the reaction SiCH3* → CH3* + Si* on Mo(110) precovered with 12.5 C per nm², 1.12 nm² cell by RPBE//rev-vdW-DF2 (remark: the surface itself rearranges; the layer rearranges into a lower form than its reference; an adsorbed state may be short-lived; the layer has a lower arrangement that the search missed; the barrier may be too high, as the path starts above the reactants' lowest state; counts from the reactant's rearranged layer; the top may be too high, as its layer is in a higher form than the reactant's; may include a further rebuilding of the surface; the barrier may be too low, as DFT didn't follow the whole path) -> reverse activation barrier from the separately adsorbed products 2.59 eV